Calculated properties

crystal, space group, functional, result
Hf3Rh2C2, I4/mmm, DFT (r2SCAN), bulk modulus 220 GPa
SnS2O6F2, P21/c, r2SCAN+rVV10, electron effective mass in a direction tilted 22 degrees from the a axis 1.0 m_0; me* along b 1.4 m_0; electron effective mass at 21° from [101] 1.5 m_0
Cu3V4O12, Im-3, r2SCAN+U, volume-specific absorption cross-section σ_abs/V of a small sphere in H₂O (400–700 nm) 13 μm²/μm³; volume-specific absorption cross-section σ_abs/V of a small sphere in H₂O (700–1350 nm) 6.4 μm²/μm³
RhPdCu3, Cm, DFT (r2SCAN), interband contribution to ε2 at 3 eV 11; interband contribution to ε2 at 5 eV 5.2
Nb2AuAl, P4/mmm, DFT (r2SCAN), mean Bader charge on niobium atoms 0.62 e; mean Bader charge on gold atoms -2.04 e; mean Bader charge on aluminum atoms 0.80 e
TbCoSn, Pnma, DFT (r2SCAN), absolute local spin moment on Co with SOC included and 4f moments omitted 1.64 μ_B
Cr2Ni3B6, Amm2, DFT (r2SCAN), mean Cr Bader volume 8.2 Å^3; mean Ni Bader volume 9.0 Å^3; mean B Bader volume 7.2 Å^3
SrCa2HgF8, Pmmm, DFT (r2SCAN), effective mass of electrons 0.90 m_0
GaNbS2, P-6m2, DFT (r2SCAN), volume-specific absorption cross-section σ_abs/V of a small sphere in H₂O (400–700 nm) 9.6 μm²/μm³; volume-specific absorption cross-section σ_abs/V of a small sphere in H₂O (700–1350 nm) 2.5 μm²/μm³
Zr2Ti4Co3C3, C2/c, DFT (r2SCAN), mean Bader charge on zirconium atoms 1.70 e; mean Bader charge on titanium atoms 1.48 e; mean Bader charge on cobalt atoms -1.08 e; mean Bader charge on carbon atoms -2.03 e
La3AuSiS7, P63, DFT (r2SCAN), effective mass of electrons 1.20 m_0
Ca4Mg3FeSi8O24, P1, r2SCAN+U, energy offset ΔE to the next same-spin valence band 2.39 eV; E_VBM − E_VBM(opposite spin) 1.33 eV
Cs2NaAs7, P21/c, r2SCAN+rVV10, electron effective mass at 20° from [101] 0.73 m_0; me* along b 0.92 m_0; electron effective mass at 12° from [10−1] 2.4 m_0
YFe2P2, I4/mmm, DFT (r2SCAN), volume-specific absorption cross-section σ_abs/V of a small sphere in H₂O (400–700 nm) 17 μm²/μm³; volume-specific absorption cross-section σ_abs/V of a small sphere in H₂O (700–1350 nm) 5.8 μm²/μm³
NaTlAgCl3, P21/m, r2SCAN+rVV10 shifted to the HSE06 gap, static index of refraction (electronic only) 1.91; clamped-ion dielectric permittivity ε(∞) 3.66; refractive index at a wavelength of 589 nm 1.97; long-wavelength birefringence 0.039; 589 nm birefringence 0.047; Abbe's number 22
Rb3Tl3MgBr8, R-3m, r2SCAN+rVV10, mean atomic volume 38.9 Å³ per atom